| compound | symmetry | method | enthalpy of formation [eV/atom] |
|---|---|---|---|
| Zr4GaSnC2 | P-6m2 | MS-B86bl | -0.9 |